CH3CH2I(ads) → CH3CHI(ads) + H(ads) on Ru(0001) at a F precoverage of 11.8 nm⁻², 1.02 nm² of surface per periodic cell
functional: optB88-vdW//rev-vdW-DF2
remark: the same calculation in rev-vdW-DF2 missed its lab check on clean surfaces' barriers; the barrier may be far too high, as the path may not begin at the reactant's lowest pose
Ea from the adsorbed reactant: 1.92 eV
reverse barrier referenced to the products adsorbed separately: 0.23 eV
apparent activation energy relative to the gas-phase reactant: 0.47 eV

CH3CH2CH3* → CH3CH2CH2* + H* on Rh(100)
functional: r2SCAN+rVV10//rev-vdW-DF2
remark: the same calculation in rev-vdW-DF2 missed its lab check
Ea from the adsorbed reactant: 0.42 eV
apparent activation energy relative to the gas-phase reactant: -0.17 eV

reaction Ru(acac)(CO)* → Ru(acac)* + CO* on Al/Ru-terminated RuAl(110), acac: acetylacetonate
functional: r2SCAN+rVV10//rev-vdW-DF2
remark: the same calculation in rev-vdW-DF2 missed its lab check; the slab's lower magnetic state isn't used
Ea from the adsorbed reactant: 0.59 eV

the reaction CH2NH* → CH2* + NH* on Al/Cu-terminated θ-CuAl2(101)
functional: r2SCAN+rVV10//rev-vdW-DF2
remark: the same calculation in rev-vdW-DF2 missed its lab check
Ea from the adsorbed reactant: 1.28 eV
apparent activation energy relative to the gas-phase reactant: -0.60 eV

reaction IrCp(CO)2* → Ir(cyclo[CCHCHCHCH])(CO)2* + H* on Ir(211) precovered with 7.7 NH per nm², 1.82 nm² of surface per periodic cell
functional: r2SCAN+rVV10//rev-vdW-DF2
remark: the same calculation in rev-vdW-DF2 missed its lab check on clean surfaces' barriers
Ea from the adsorbed reactant: 0.63 eV
apparent activation energy relative to the gas-phase reactant: -2.78 eV
transition-state destabilization relative to the clean surface, both energies referenced to the gas (positive = less stable): 2.03 eV

MoO2Br2* dissociation to MoO2Br* and Br* on Mo/Si-terminated t-MoSi2(110)
functional: r2SCAN+rVV10//rev-vdW-DF2
remark: the same calculation in rev-vdW-DF2 missed its lab check; it probably has a faster way to split
Ea from the adsorbed reactant: 0.30 eV
apparent activation energy relative to the gas-phase reactant: -3.91 eV

*AlH2(CH3) → *AlH(CH3) + *H on NiAl(100) (Al-terminated)
functional: RPBE//rev-vdW-DF2
Ea from the adsorbed reactant: 0.36 eV
apparent activation energy relative to the gas-phase reactant: -1.93 eV

reaction MoH2Cp2* → MoH2(cyclo[CCHCHCHCH])(Cp)* + H* on Mo(110) precovered with 11.4 O per nm², 1.75 nm² of surface per periodic cell
functional: optB88-vdW//rev-vdW-DF2
remark: the same calculation in rev-vdW-DF2 missed its lab check on clean surfaces' barriers; an adsorbate's ring lies on the surface, and has nearly left its metal; the layer has a lower arrangement that the search missed; the barrier may be far too high, as the path may not begin at the reactant's lowest pose
Ea from the adsorbed reactant: 1.04 eV

loss of one Cl atom from adsorbed SiClCH2CHCH2 to the Co/Si-terminated CoSi2(110) surface, leaving SiCH2CHCH2* and Cl*
functional: rev-vdW-DF2
remark: this method missed its lab check; the surface itself rearranges
Ea from the adsorbed reactant: 0.70 eV

reaction Al(CH3CH(CH2)CH3)2(CH3)* → Al(CH3CH(CH2)CH3)2* + CH3* on Al-terminated D023-ZrAl3(110)
functional: optB88-vdW//rev-vdW-DF2
remark: the same calculation in rev-vdW-DF2 missed its lab check
Ea from the adsorbed reactant: 0.02 eV
apparent activation energy relative to the gas-phase reactant: -1.44 eV

reaction Ti(CH3)2Cp2* → Ti(CH3)2(Cp)* + (Cp)* on Si-terminated C54-TiSi2(111) precovered with 13.2 H per nm², 1.82 nm² of surface per periodic cell
functional: optB88-vdW//rev-vdW-DF2
remark: the same calculation in rev-vdW-DF2 missed its lab check on clean surfaces' barriers; the surface itself rearranges; the layer rearranges into a lower form than its reference; the layer has a lower arrangement that the search missed; counts from the reactant's rearranged layer; the top may be too high, as its layer is in a higher form than the reactant's; the search may have missed a lower arrangement of the layer; may include a further rebuilding of the surface; a lower path may have been missed
Ea from the adsorbed reactant: 1.92 eV

the reaction AlH2I* → AlH2* + I* on Al-terminated Ni2Al3(10-11)
functional: optB88-vdW//rev-vdW-DF2
remark: the same calculation in rev-vdW-DF2 missed its lab check
Ea from the adsorbed reactant: 0.24 eV
apparent activation energy relative to the gas-phase reactant: -2.31 eV

reaction Hf(cyclo[CCHCHCHCH])CpCl2* → HfCpCl2* + cyclo[CCHCHCHCH]* on Hf/N-terminated HfN(100)
functional: RPBE//rev-vdW-DF2
remark: the saddle is mainly another motion than the bond's breaking
Ea from the adsorbed reactant: 0.92 eV